Al2GeS (I-42d), at 4 GPa; GW (G0W0@PBEsol); theoretical energy gap 1.67 eV
Al5P2AsSb2 (Imm2); hybrid DFT (HSE06); volume per atom 24.2 Å^3/atom
ZrSnBr6 (C2/m); vdW-DF; G_Hill 7.21 GPa; Young's modulus (Voigt–Reuss–Hill average) 18.42 GPa; Voigt-Reuss-Hill Poisson ratio ν_VRH 0.278
In3Hg2Li3Se8 (P-4); DFT-PBEsol; E_f -0.68 eV per atom
O (Cmme); HSE06+D3; volume per atom 12.7 Å^3/atom
Pt2TaS4Te2 (C2/m); DFT (r2SCAN); volume per atom 23.8 Å^3/atom
CTe2 (Pnma); mBEEF; theoretical minimum direct band gap 1.460 eV
V2MoO6 (P-31m); r2SCAN+SOC; DOS within ~0.2 eV of E_F 0.270 states/eV per atom; largest atomic spin magnetic moment 1.459 μB; magnitude of the largest atomic orbital magnetic moment 0.058 μB